Calculated properties

r²SCAN-D4//ωB97X-D3(BJ) gives the gas-phase dissociative ionization e⁻ + Ge(OEt)3 → Ge(OEt)2⁺ (rearranged) + OEt + 2 e⁻ (remark: not checked against measurements; a structure keeps a stray imaginary mode) a thermochemical onset at 0 K of 9.92 eV.

DFT (r2SCAN) predicts that a carbon–silicon divacancy in 4H-SiC (hexagonal (h) Si site and quasicubic (k) C site, spin moment 2 μB (q = 0) and 1 μB (q = -1), metastable at q = -1) (remark: the spin is unsure; from an extrapolated curve; such barriers missed their lab check, and real ones can be far lower) has a ΔEb for electron capture, q = 0 (classical, from potential energy curves along the configuration coordinate) of 0.38 eV.

DFT (r2SCAN) gives Zn-site Mn in ZnO (most stable configuration of each charge state) (remark: not checked against measurements) a V_rel (q = 0) of 2.7 Å^3, a biaxial strain coefficient of the formation energy, (001) plane, tensile strain positive, charge state q = 0 of -26 meV/% and a dE_f/dε (uniaxial stress ∥ [100], tensile ε > 0, q = 0) of -7 meV/%.

ωB97X-D3(BJ) gives the protolytic elimination of HCl from MoCl4 + HI to form MoCl3I in the gas phase a ΔrS(298 K, 1 bar) of 6.5 J/(mol K) and a reaction zero-point energy change ΔE_ZPE of 2.3 kJ/mol.